{"compound": "Cd2ZnSeTe2", "space_group": "Cm", "system": "Br substituting for Se, 1 in 6", "method": "LDA", "remark": "doubtful: it includes the strain energy of another functional's geometry", "substitution energy [eV]": 0.6}
{"compound": "Pb3Sn2HgTe6", "space_group": "Pm", "system": "Sb substituting for Te (next to 5 Pb and 1 Sn), 1 in 12", "method": "PBEsol", "substitution energy [eV]": 0.9}
{"compound": "Mg2Cd2Se3Te", "space_group": "C2", "system": "Cl substituting for Se (site 2 of 2), 1 in 12", "method": "SevenNet-l3i5 (machine-learned potential)", "substitution energy [eV]": -0.5}
{"compound": "MgY2Al", "space_group": "P4/mmm", "system": "aluminum-site tin (SnAl), 1 in every 8 substituted", "method": "HSE06", "substitution energy [eV]": -0.8}
{"compound": "indium(III) phosphide", "system": "indium-site rhenium (ReIn), 1 in every 16 substituted", "method": "MACE-MPA-0 (machine-learned potential)", "substitution energy [eV]": 1.7}
{"compound": "PbClBr", "space_group": "Pnma", "system": "lead-site tin (SnPb), 1 in every 8 substituted", "method": "r2SCAN", "substitution energy [eV]": 0.8}
{"compound": "TiWMo2Co12", "space_group": "P-6m2", "system": "molybdenum-site tantalum (TaMo), 1 in every 6 substituted", "method": "r2SCAN", "substitution energy [eV]": -0.8}
{"compound": "hexagonal ditungsten trinitride", "system": "nitrogen-site phosphorus (PN) (3-fold site), 1 in every 24 substituted", "method": "r2SCAN", "remark": "doubtful: it includes the strain energy of another functional's geometry", "substitution energy [eV]": -0.1}
{"compound": "La2Pd3AuAs4", "space_group": "C222", "system": "lanthanum-site zirconium (ZrLa), 1 in every 6 substituted", "method": "MS0", "remark": "doubtful: it includes the strain energy of another functional's geometry", "substitution energy [eV]": 2.7}
{"compound": "AgMnTiS4", "space_group": "Imma", "system": "Pt substituting for Ag, 1 in 4", "method": "SevenNet-l3i5 (machine-learned potential)", "substitution energy [eV]": -0.1}
{"compound": "Ti4Co7Ge3Si3", "space_group": "R3m", "system": "cobalt-site nickel (NiCo) (12-fold site), 1 in every 14 substituted", "method": "PET-OMat-S (machine-learned potential)", "substitution energy [eV]": -0.1}
{"compound": "Rb2K4SbBi", "space_group": "P-6m2", "system": "rubidium-site barium (BaRb) (next to 3 Bi and 6 K), 1 in every 6 substituted", "method": "mBEEF", "remark": "doubtful: it includes the strain energy of another functional's geometry", "substitution energy [eV]": -0.5}
{"compound": "In2PAs", "space_group": "P3m1", "system": "Te substituting for P (site 3 of 4), 1 in 12", "method": "r²SCAN+D4", "remark": "doubtful", "substitution energy [eV]": 0.8}
{"compound": "Y2ScInN4", "space_group": "R3m", "system": "Si substituting for In, 1 in 4", "method": "PET-MAD-S 1.6+D3(BJ) (machine-learned potential)", "substitution energy [eV]": -0.1}
{"compound": "Ti3SnO8", "space_group": "P2", "system": "oxygen-site phosphorus (PO) (site 2 of 4), 1 in every 16 substituted", "method": "PBEsol", "substitution energy [eV]": 6.4}
{"compound": "Fr2TaCl6", "space_group": "Fm-3m", "system": "chlorine-site sulfur (SCl), 1 in every 24 substituted", "method": "PET-MAD-S 1.6 (machine-learned potential)", "substitution energy [eV]": -0.1}
{"compound": "CdZn2Se3", "space_group": "Cc", "system": "selenium-site iodine (ISe) (site 3 of 3), 1 in every 18 substituted", "method": "PET-OMAD-S (machine-learned potential)", "substitution energy [eV]": 0.6}
{"compound": "AuAg2", "space_group": "Fddd", "system": "gold-site gallium (GaAu), 1 in every 8 substituted", "method": "r2SCAN", "remark": "doubtful", "substitution energy [eV]": 0.1}
{"compound": "RbKAgP", "space_group": "Amm2", "system": "Na substituting for Rb, 1 in 8", "method": "BLYP", "remark": "doubtful: it includes the strain energy of another functional's geometry", "substitution energy [eV]": 0.0}
{"compound": "β-indium monoselenide", "system": "selenium-site tellurium (TeSe), 1 in every 16 substituted", "method": "r²SCAN+rVV10", "substitution energy [eV]": 0.5}
{"compound": "Ca3PtPd2Ni6", "space_group": "C2/m", "system": "nickel-site gold (AuNi), 1 in every 18 substituted", "method": "r2SCAN", "substitution energy [eV]": -0.7}
{"compound": "Ba3CaFe2O9", "space_group": "P-3m1", "system": "iron-site indium (InFe), 1 in every 4 substituted", "method": "BLYP", "remark": "doubtful: it includes the strain energy of another functional's geometry", "substitution energy [eV]": 2.0}
{"compound": "NaCl-type gallium(II) telluride", "system": "tellurium-site nitrogen (NTe), 1 in every 16 substituted", "method": "HSE06", "substitution energy [eV]": 1.9}
{"compound": "4H hexagonal elemental silver", "system": "substitutional antimony dopant (SbAg) (site 1 of 2), 1 in every 36 substituted", "method": "AM05", "remark": "doubtful: it includes the strain energy of another functional's geometry", "substitution energy [eV]": -0.1}